Q: What does r2SCAN+rVV10 give for monoclinic Al1 Cl6 Rh1 [#5]?
A: The average Bader volume of Al is 4.1 Å³, the average Bader volume of Rh is 13.1 Å³ and the average Bader volume of Cl is 26.4 Å³.

Task: estimate the r2SCAN+rVV10 result for rhombohedral Ag3 Bi3 Mn1 Se8 [#166].
Answer: average Bader volume of Ag 19.1 Å³, average Bader volume of Bi 23.8 Å³, average Bader volume of Mn 11.4 Å³ and average Bader volume of Se 28.8 Å³

Task: estimate the r2SCAN+rVV10 result for hexagonal Br9 Os2 Rb3 [#194].
Answer: average Bader volume of Rb 27.9 Å³, average Bader volume of Os 15.5 Å³ and average Bader volume of Br 33.6 Å³

Task: estimate the r2SCAN+rVV10 result for C35H24N2O14Rh2 [P-1].
Answer: average Bader volume of N 12.0 Å³, average Bader volume of H 6.8 Å³, average Bader volume of Rh 12.9 Å³, average Bader volume of C 10.1 Å³ and average Bader volume of O 17.0 Å³

Q: What does r2SCAN+rVV10 give for monoclinic As1 Si2 Te3 Y6 [#12]?
A: The average Bader volume of Y is 16.4 Å³, the average Bader volume of Si is 35.3 Å³, the average Bader volume of As is 34.5 Å³ and the average Bader volume of Te is 40.3 Å³.

Q: What does DFT (r2SCAN) give for Na3Ba(O2)4 [I4/mmm]?
A: The average Bader volume of Na is 8.4 Å³, the average Bader volume of Ba is 24.1 Å³ and the average Bader volume of O is 14.9 Å³.

Q: What does DFT (r2SCAN) give for monoclinic Cr1 Se3 V1 [#11]?
A: The average Bader volume of Cr is 10.6 Å³, the average Bader volume of V is 10.6 Å³ and the average Bader volume of Se is 26.7 Å³.

Task: estimate the DFT (r2SCAN) result for tetragonal Cu1 Y1 Zr1 [#129].
Answer: average Bader volume of Y 19.4 Å³, average Bader volume of Zr 18.7 Å³ and average Bader volume of Cu 29.7 Å³

Q: What does DFT (r2SCAN) give for orthorhombic As4 Mg3 Ni4 [#71]?
A: The average Bader volume of Mg is 5.8 Å³, the average Bader volume of Ni is 13.5 Å³ and the average Bader volume of As is 23.0 Å³.

Q: What does r2SCAN+rVV10 give for monoclinic As6 Ba3 Ge4 [#11]?
A: The average Bader volume of Ba is 27.9 Å³, the average Bader volume of Ge is 19.7 Å³ and the average Bader volume of As is 32.1 Å³.

Q: What does DFT (r2SCAN) give for tetragonal Ba2 Cu1 Pd3 Sb4 [#115]?
A: The average Bader volume of Ba is 26.0 Å³, the average Bader volume of Pd is 22.3 Å³, the average Bader volume of Cu is 16.9 Å³ and the average Bader volume of Sb is 27.0 Å³.

Task: estimate the r2SCAN+rVV10 result for triclinic C₈H₁₆N₄S₂ [#2].
Answer: average Bader volume of C 7.9 Å³, average Bader volume of H 5.5 Å³, average Bader volume of N 13.2 Å³ and average Bader volume of S 31.4 Å³

Q: What does DFT (r2SCAN) give for triclinic Ca1 La2 Y6 [#2]?
A: The average Bader volume of Ca is 18.3 Å³, the average Bader volume of La is 38.5 Å³ and the average Bader volume of Y is 36.8 Å³.

Task: estimate the DFT (r2SCAN) result for monoclinic Cu3 P7 Sn1 [#11].
Answer: average Bader volume of Cu 14.7 Å³, average Bader volume of Sn 20.5 Å³ and average Bader volume of P 18.5 Å³

Q: What does DFT (r2SCAN) give for orthorhombic Ga1 In5 Sc6 [#65]?
A: The average Bader volume of Sc is 13.6 Å³, the average Bader volume of In is 30.3 Å³ and the average Bader volume of Ga is 27.2 Å³.

Task: estimate the DFT (r2SCAN) result for trigonal F9 Mg2 Rb3 Sr1 [#164].
Answer: average Bader volume of Rb 23.6 Å³, average Bader volume of Sr 15.8 Å³, average Bader volume of Mg 4.6 Å³ and average Bader volume of F 15.1 Å³